When Ag1 Al1 Ca2 Te4 [I-42m, tetragonal] is calculated with PET-OMAD-S (machine-learned potential) (remark: without LO-TO splitting), the highest-frequency Γ mode without LO–TO splitting is 293 cm⁻¹.
When Hf2ZrS2Se4 [P3m1] is calculated with DFT (LDA), the direction-averaged hole mass mh (harmonic mean) is 0.248 m_e.